1. ScGeSe (#129), (100) face, 7.3 Å film: DFT (PBEsol) EA 4.90 eV
2. Cd<sub>3</sub>Hg<sub>2</sub>Se<sub>5</sub> (#160), (11-20) face, 4.3 Å film: hybrid DFT (HSE06) EA 3.72 eV
3. WSSe (#6), 2D sheet, 1 layer: HISS EA 3.71 eV
4. BeHgS<sub>2</sub> (#160), (11-20) face, 3.7 Å film: MS-PBEl EA 3.55 eV
5. Th<sub>2</sub>S<sub>2</sub>SeH<sub>2</sub>, Ce replacing Th in a sheet, 25% Ce: HISS (remark: doubtful) EA 5.93 eV
6. MgHg<sub>3</sub>SeTe<sub>3</sub> (#160), (11-20) face, 9.1 Å film: DFT (r2SCAN) EA 4.18 eV
7. Mg<sub>2</sub>SeI<sub>2</sub> (#164), 2D sheet, 2 layers: optB86b-vdW EA 3.70 eV
8. CuC<sub>4</sub>N<sub>2</sub>H<sub>4</sub>Cl<sub>2</sub> (#12), 2D sheet, 3 layers: HSE06+D3 EA 3.99 eV
9. WMoS<sub>2</sub>Te<sub>2</sub>, Se replacing S (next to 1 Mo and 2 W) in a sheet, 1 in 12: DFT (r2SCAN) (remark: doubtful) EA 3.34 eV
10. Cd2Hg3Te5 (Imm2), (100) surface, 6.9 Å film: hybrid DFT (HSE06) EA 3.77 eV
11. SnS2, sheet: DFT (r2SCAN) EA 5.15 eV
12. Ba<sub>2</sub>SnTe<sub>3</sub> (#15), (001) face, 4.5 Å film: WC EA 2.69 eV